Calculated properties

K2BiHCl6 (space group P1) was studied in r2SCAN+rVV10, where its nearest neighbours (H–Cl) equals 1.46 Å, its nearest neighbours (Bi–Cl) equals 2.54 Å and its nearest neighbours (K–Cl) equals 3.06 Å.
C₁₆H₈N₄ (space group P2₁/c, No. 14) was studied in r2SCAN+rVV10, where its nearest neighbours (C–H) equals 1.08 Å and its nearest neighbours (C–N) equals 1.29 Å.